First-principles data

Crystal	Symmetry	Case	Method	Average Al 2p3/2 binding energy (core-hole method) [eV]	Site-to-site spread in Al 2p3/2 binding energy (max − min) [eV]
Ag₂Al₂Te₃Se	C2, no. 5	element: Al	r²SCAN, with a core hole	73.52	0.00